According to MACE-MPA-0 (machine-learned potential), Ni2Ru4Sc5Hf (space group I4/mmm) has an aggregate shear-wave velocity VS of 2.914 km/s and a Debye characteristic temperature from elastic data of 380.7 K.

According to PET-MAD-S 1.6 (machine-learned potential), Zn4BeS5 (space group R3m) has a mean atomic volume of 19 Å^3/atom.

At the SG4 level, As_N (3-fold site) in h-W2N3 (1 in 24) shows an electronic density of states near the Fermi level (within about 0.4 eV) of 0.338 states/eV per atom.

At the HSE12 level, V2MgCl6 (space group C2/m) (remark: not the ground state; doubtful) shows a me* of 1.02 mₑ.

According to HSE06, the (010) surface of ordered ZnSe0.5Te0.5 (space group Cm) (10.4 Å film) has an electron affinity of 3.3 eV.

According to GW (G0W0 from HSE06), ordered In0.6Al0.4P0.6Sb0.4 (space group Cm) has a calculated largest energy gap near the Fermi level of 1.327 eV and a calculated electronic gap between occupied and empty levels of 1.327 eV.

According to PBEsol, K3Sb2 (space group C2/c) has a Debye characteristic temperature from elastic data of 150.3 K.

Experiment gives undoped ZnAs2 (P21/c) a band gap of 0.92 eV. According to r2SCAN, B at the Zn position (site 1 of 2) in ZnAs2 (space group P2_1/c) (1-in-16 replacement) has a calculated largest energy gap near the Fermi level of 0.521 eV and a calculated electronic gap between occupied and empty levels of 0.000 eV.

At the HISS level, the (101) surface of SrNi2Ge2 (space group I4/mmm) (7.6 Å film) (remark: doubtful: it includes the strain energy of another functional's geometry) shows a surface energy γ of 1.0 J/m².

According to HSE06, the (0001) surface of Mo4Ta3 (space group R-3m) (19.5 Å film) (remark: doubtful: it includes the strain energy of another functional's geometry) has a surface energy γ of 3.9 J/m².

At the PBEsol level, a neutral P vacancy in La8As3P3N (space group R-3m) (30-atom cell) shows an electronic density of states near the Fermi level (within about 0.4 eV) of 0.680 states/eV per atom.

According to r2SCAN+SOC, the (101) surface of Ta3Nb2Au (space group P4/mmm) (12.6 Å film) has a WF of 3.6 eV.

At the HSE06 level, a (110) film of MgNbCo2 (about 11 Å thick, with In for the outermost Mg) shows a magnetization M of 0.5 μB/atom.

According to SOGGA, Cu substituting for Mg in MgSc2MnO6 (space group R-3) (1 in 4) has a total spin magnetic moment of the cell of 13 Bohr magnetons and a maximum local spin moment of 2.703 Bohr magnetons.

According to PBEsol+DMFT, Al4Nb2La (space group I4/mmm) has a calculated band-gap energy of 0.0 eV.

At the HSE06 level, Ge_i⁰ in RuPdCaGe2 (space group I-4m2) (25-atom cell, from the pure elements) (remark: doubtful: it includes the strain energy of another functional's geometry) shows a defect formation enthalpy ΔHf of 3.7 eV.

According to HSEsol+SOC, Ce_Ta in AlB2-type TaB2 (space group P6/mmm) (25% Ce) has an electronic density of states near the Fermi level (within about 0.4 eV) of 0.314 states/eV per atom.

According to r2SCAN, Ni4Ti3Ge4 (space group Immm) has a ρ of 7.370 g/cc, a mean nearest-neighbour distance of 2.422 Å, a lattice parameter a of 3.778 Å, a b-axis length of 6.434 Å, a c of 12.40 Å and a mean nearest-neighbour (NN) distance of titanium for a coordination number of 6 of 2.733 Å.

According to r2SCAN+SOC, InRh2Ba (space group R-3m) has a calculated band-gap energy of 0.0 eV.

According to SG4, a neutral Ba vacancy (12-fold site) in Ba4Nb3O10 (space group I4/mmm) (34-atom cell) has an electronic density of states near the Fermi level (within about 0.4 eV) of 0.219 states/eV per atom.

At the PBEsol level, Va_Nb⁰ (14-fold site) in VNb8 (space group I4/mmm) (27-atom cell, V-rich) shows a defect formation enthalpy ΔHf of 3.1 eV.

According to PBEsol, the (100) surface of NbMnO4 (space group I-4m2) (5.8 Å film) has an electronic density of states near the Fermi level (within about 0.2 eV) of 0.143 states/eV per atom and a degree of spin polarisation around EF of 97.48 %.

According to r2SCAN+SOC, N_i⁰ in Zn2Mg2Sr (space group I4/mmm) (25-atom cell, from the pure elements) (remark: doubtful: it includes the strain energy of another functional's geometry) has a defect formation enthalpy ΔHf of -0.9 eV.

At the HSEsol level, Sb_Sn⁰ in Sn4Sr3Sb (space group I4/mcm) (32-atom cell) shows an electronic density of states near the Fermi level (within about 0.4 eV) of 0.387 states/eV per atom.

According to MACE-MPA-0 (machine-learned potential), xenotime-type ScAsO4 has a ΔHf of -2.4 eV/atom.

At the AM05 level, Ga substituting for Ge (site 4 of 5) in Ge15Si (space group Fmm2) (1 in 30) (remark: doubtful: it includes the strain energy of another functional's geometry) shows a substitution energy of 0.1 eV.

According to optB86b-vdW, Sn_Ir in IrPbKH6 (space group P3m1) (12.5% Sn) has a calculated largest energy gap near the Fermi level of 1.224 eV and a calculated electronic gap between occupied and empty levels of 0.000 eV.

At the r2SCAN level, Sc_i⁰ in Ga9TiSc2 (space group P4/mmm) (24-atom cell) shows an electronic density of states near the Fermi level (within about 0.4 eV) of 0.382 states/eV per atom.

At the DD-r2SCANH level, Ga_Tl (site 1 of 2) in InTlBr3 (space group R3) (1 in 6) shows a calculated largest energy gap near the Fermi level of 3.071 eV and a calculated electronic gap between occupied and empty levels of 3.071 eV.

According to MACE-MPA-0 (machine-learned potential), a neutral Ga vacancy in GaAl3PAs3 (space group P3m1) (32-atom cell, from the pure elements) has a defect formation enthalpy ΔHf of 3.3 eV.

At the HSE06 level, ZrBa6S8 (space group Fm-3m) shows a calculated largest energy gap near the Fermi level of 3.192 eV and a calculated electronic gap between occupied and empty levels of 3.192 eV.

According to N12, v_Bi⁰ in Bi2CdRa2 (space group Ibam) (30-atom cell) has a calculated largest energy gap near the Fermi level of 0.238 eV and a calculated electronic gap between occupied and empty levels of 0.000 eV.